Calculated properties

Q: What does r2SCAN give for the bcc Mo(001)/Mo(001) interface with 6.7 × 10¹⁴ F atoms/cm² between the two sides (bottom-up layer sequence, 0° between close-packed rows) (remark: an idealized interface; a lower electronic state may exist)?
A: The average Bader charge of F atoms in the interlayer is -0.76 e and the nearest-neighbor F-Mo distance (shortest) is 2.08 Å.